DFT results

NaLi2Ge3SeS5 [P-1] by HSEsol => theoretical minimum direct band gap 2.70 eV, theoretical band gap in the presence of spin-orbit coupling 2.64 eV, mass per unit volume 3.08 g/cm³, E_compound − E_competing phases 30 meV/atom
SiSe [C2/m, monoclinic] by r²SCAN+rVV10 => formation energy per atom -0.28 eV atom⁻¹
Rb2NaRuBr6 [C2/m, monoclinic] by r²SCAN+rVV10 => Wulff shape elongation 1.74, flatness of the Wulff polyhedron 1.12, surface area fraction of the dominant form on the equilibrium crystal shape 46 %, weighted surface energy of the Wulff shape 0.22 J/m^2, E_f of a 5 nm nanoparticle -1.266 eV atom⁻¹, Wulff shape sphericity Ψ 0.86
Y16CuGa15O48 [P-1, triclinic] by r²SCANh => theoretical band gap 2.47 eV
BaZn3O4 [R-3m, rhombohedral] by r²SCAN+rVV10 => cell volume per atom 15.2 Å3/atom
BaCuInS3 [Pna2_1, orthorhombic] by r²SCAN+rVV10 => net spin moment 0.00 μB/atom
TaRu2 [Pnma, orthorhombic] by r2SCAN => net spin moment 0.00 μB/atom
moganite (SiO2) by r2SCAN => mass per unit volume 2.63 g/cm³, E_compound − E_competing phases -388 meV/atom, atomisation energy per atom 6.47 eV atom⁻¹ [experimental value: SiO2 (amorphous, quartz glass): density 2210 kg/m³ (293 K); SiO2 (phase not stated): cohesive energy 6.41 eV per atom]
(1 1 0) Zn7Be24PtTe32 surface [P-42m, tetragonal] by r2SCAN => specific surface energy 0.38 J/m^2
YZrTaN2 [P4/nmm, tetragonal] by r2SCAN => theoretical band gap 0.00 eV
Bi4Nb10TcTeO36 [P1, triclinic] by r2SCAN => net spin moment 0.00 μB/atom
(0 0 1) NbAs surface [Pmmn, orthorhombic] by PBEsol => vacuum work function 5.17 eV
(0001) InSn4Te2 surface [R-3m, rhombohedral] by r2SCAN => specific surface energy 0.05 J/m^2
Sr3PbSe4 [Cmmm, orthorhombic] by r²SCAN+rVV10 => theoretical band gap 2.68 eV
(0 0 1) ordered AlAs0.0625P0.9375 surface [P2/m, monoclinic] by r2SCAN => E_vac − E_VBM 5.85 eV
PbSm2ZrO7 [P-4m2], (101) surface by r2SCAN => specific surface energy 1.03 J/m^2